DFT results

Crystal, Case, Functional, Remark, IAO partial charge on Si in the ground state [e]
(110) silicon with a nitrided SiO2 dielectric, Si atom (bonded to 1 O at 1.64 Å and 3 Si at 2.33 to 2.36 Å; 1.1 Å into the Si from the interface) in a stack, HSE06 hybrid DFT, one small model of the interface, 0.53